Computed values

We ran HSE on RuSeS in P2$_{1}$3, No. 198 and found that its volume is 16 Å³/atom.